First-principles data

monoclinic ordered W$_{0.5}$Mo$_{0.5}$S$_{2}$ (Pm, monoclinic), +1.5% isotropic strain within the (001) plane by MACE-MPA-0+D3(BJ) (machine-learned potential) -> cell volume per atom 18.1 Å³ per atom
trigonal Sn$_{3}$S$_{5}$Se (P3m1, trigonal) by LDA -> CBM effective mass 0.34 m₀
orthorhombic AlB$_{7}$N$_{8}$ (Fmm2, orthorhombic) by PBE+D3 -> theoretical energy band gap 3.64 eV
cubic CaPb$_{3}$ (Pm$\bar{3}$m, cubic) by LDA (remark: doubtful) -> electronic density of states near the Fermi level (within about 0.2 eV) 0.472 states/eV per atom, average v$_{F}$ 4.884 10⁵ m/s
spinel CdAl$_{2}$O$_{4}$ by PET-MAD-S 1.6 (machine-learned potential) -> cell volume per atom 10.5 Å³ per atom
cubic ordered Cd$_{0.25}$Hg$_{0.75}$Se (P$\bar{4}$3m, cubic), -1.5% biaxial strain in (001), no Poisson relaxation by r2SCAN -> average nearest-neighbour interatomic distance 2.642 Å, minimum first-shell distance around Se 2.635 Å, longest center-to-vertex distance in the Se coordination polyhedron 2.654 Å
Sc3TaO7 (Cmmm) by MACE-MPA-0+D3(BJ) (machine-learned potential) -> cell volume per atom 11.8 Å³ per atom
half-Heusler ThNiSn by AM05 -> ν$_{H}$ 0.291, longitudinal wave velocity of the polycrystalline aggregate 4.243 km s⁻¹, v$_{t}$ (polycrystal) 2.305 km s⁻¹, Debye temperature from elastic constants 269.9 K
trigonal ordered Ge$_{0.75}$Sn$_{0.25}$C (P3m1, trigonal) by PBEsol -> theoretical energy band gap 0.00 eV
orthorhombic CsLaSi$_{4}$ (Pmmm, orthorhombic), in the unit cell of RbLaSi$_{4}$ by PBEsol -> theoretical energy band gap 0.00 eV
trigonal CaMg$_{2}$PBi (P3m1, trigonal) by GW (G0W0@PBE) -> theoretical energy band gap 1.18 eV
tetragonal Cu$_{3}$Au$_{5}$ (I4/mmm, tetragonal), -2.4% strain along [110], no Poisson relaxation by PBEsol -> average nearest-neighbour interatomic distance 2.718 Å, minimum first-shell distance around Cu 2.718 Å, longest center-to-vertex distance in the Cu coordination polyhedron 2.777 Å